Compound & Case & Method & Remark & Result \\
\hline
hafnon (hafnium(IV) silicate) & nearest-neighbor V_O–Hᵢ pair, charge 0, spin 1/2, about Cs symmetry, nucleus: Hf with 7 O at 2.12 to 2.25 Å, with the most spin & PBEsol on HSE06 geometries & this charge is never the stable one & Voronoi spin population of the atom 0.280 electrons \\
wurtzite Ga0.75Sc0.25N with Gd on 2.08% of the cation sites & stress-free, one quasi-random Ga35Sc12GdN48 cell & HSE06 & this method missed its lab check; 4f levels left out & computed band gap (counting any defect levels) 3.58 eV \\
intermediate of the gas-phase ligand exchange MoH2Cp2 + AlCl3 → MoH2CpCl + AlCpCl2 & spin multiplicity 1, containing both the breaking and the forming bonds & r2SCAN-D4//ωB97X-D3(BJ) & not checked against measurements & ΔH(298 K) relative to separated reactants 23.2 kJ mol⁻¹ \\
reaction AlBr₂I(g) → AlBr₂(g) + I(g) & - & r2SCAN-D4//ωB97X-D3(BJ) & not checked against measurements & dissociation energy at 0 K 3.31 eV \\